Computed values

Ca<sub>3</sub>PBr<sub>3</sub> in Pm-3m, cubic, ion: Ca, by: vacancy, directions: 3 | r2SCAN (on a learned potential's structures, which DFT didn't relax again where its forces were small, with any size correction from that potential's own relaxations) | migration barrier E<sub>m</sub> for 3D Ca diffusion by the vacancy mechanism: 1.12 eV
CaSc<sub>2</sub>O<sub>4</sub> in Fd-3m, cubic, ion: Ca, by: vacancy, directions: 3 | r2SCAN (on a learned potential's structures, which DFT didn't relax again where its forces were small, with any size correction from that potential's own relaxations) | migration barrier E<sub>m</sub> for 3D Ca diffusion by the vacancy mechanism: 0.57 eV
CaY2O4 in Fd-3m, ion: Ca, by: vacancy, directions: 3 | r2SCAN (on a learned potential's structures, which DFT didn't relax again where its forces were small, with any size correction from that potential's own relaxations) | migration barrier E<sub>m</sub> for 3D Ca diffusion by the vacancy mechanism: 0.37 eV
CaZrS<sub>3</sub> in R-3, rhombohedral, ion: Ca, by: vacancy, directions: 3 | r2SCAN (on a learned potential's structures, which DFT didn't relax again where its forces were small, with any size correction from that potential's own relaxations) | migration barrier E<sub>m</sub> for 3D Ca diffusion by the vacancy mechanism: 1.34 eV